We ran DFT-HSE06 on copper incorporated on the hafnium sublattice (Cu_Hf) in zircon-type HfSiO₄ (charge 0, spin 3/2, about Cs symmetry, nucleus: O with 1 Si at 1.64 Å, 1 Cu at 2.02 Å and 1 Hf at 2.27 Å, 2.02 Å from the atom with the most spin) (remark: a lower, rearranged state exists; the ground state is unsure) and found that its atomic p spin population ρp (PAW sphere) is 0.104 electrons.